Compound  System  Method  Remark  net growth per cycle (GPC) of Ir at 300 °C [atoms/nm²]  net growth per cycle (GPC) of Ir at 400 °C [atoms/nm²]
Ir deposition on an Ir(100) substrate by thermal ALD with sequential exposures to Ir(CH₂CHCH₂)(CO)₃ and then HCOOH  doses: 10 Pa for 2 s then 100 Pa for 10 s, with 5 s purges  a mean-field microkinetic model on rev-vdW-DF2 (worse than guessing on published processes)  this model missed its lab check; the precursor already loosens a ligand as it lands; the model has no sink for the precursor's carbon, so any that stays limits growth; by-products leave only because the model's crowding weakens their binding; unlimited, CVD-like growth from an endless supply of gas, with solid C favoured  2.4  72